Simulation summary

At the GGA-PBEsol level, L21 AlFe2Nb shows an E_f of -0.44 eV/atom.
According to GGA-PBE, Ba2RuSnO6 in P4/mmm has a lattice constant a of 5.840 angstrom, a lattice constant c of 4.091 angstrom, a theoretical density of 7.026 g cm⁻³, a nearest-neighbor distance averaged over all atoms of 2.212 angstrom, a smallest first-neighbour distance of oxygen of 2.035 angstrom and a first-shell O bond distance (max.) of 2.095 angstrom.
At the r²SCAN level, TlLiF4 in R-3m shows a calculated lowest direct bandgap of 3.408 eV.
According to r²SCAN, C5Si in P3m1 has an electron effective mass of 0.42 mₑ.
According to r²SCAN, MoHfSe3Te in P3m1 has an electronic density of states near the Fermi level (within about 0.2 eV) of 0.281 states/eV per atom.
According to r²SCAN, cubic Ag2O in Pn-3m has a calculated VBM–CBM gap of 0.24 eV. Measurements on it find a band gap of 1.2 eV (approximate value).
According to LDA, MoFeBa2Se6 in I4/m (remark: doubtful) has a spin polarization P close to the Fermi level of -65.08 % and a highest spin magnetic moment among all atomic sites of 2.349 Bohr magnetons.
According to LAK, WSiC2 in P3m1 (at 8 gigapascals) has an electronic density of states near the Fermi level (within about 0.4 eV) of 0.294 states/eV per atom.